Simulation summary

Formula  Symmetry  System  Theory  Volume [Å³/atom]
ScZr4TiPb4  P4/m  -  LDA  22.5
La4CSeS  Imma, orthorhombic  -  r²SCAN  29.3
HfTa3Nb4  Cmmm  -  PBEsol  18.0
BeCu4S5  R3m  -0.5% biaxial strain in the (11-20) plane  r²SCAN  16.6
Hf2VMoN2  Amm2  -  r²SCAN  13.3
Zn3SeTe2  Cc  -  PBEsol  26.0
NaHf2Cl6  P-31m, trigonal  -  r²SCAN  24.2
Nb2Fe3Pt3  Pmmm  -  MACE-MPA-0 (machine-learned potential)  14.4